Computed values

At the SOGGA level, Pb substituting for As in Sb2AsS2 (C2/m) (1 in 6) (remark: doubtful: it includes the strain energy of another functional's geometry) shows a substitution energy of 0.93 eV.